DFT results

[optPBE-vdW] PtCuZn3 (space group C2/c), (001) surface, 8.7 Å film (remark: doubtful): density of states within about 0.2 eV of the Fermi energy = 0.358 states/eV per atom
[DFT (PBEsol)] Y2SnN (11-20) surface (space group P6_3/mmc, No. 194), film 8.7 angstroms in thickness: density of states within about 0.2 eV of the Fermi energy = 0.653 states/eV per atom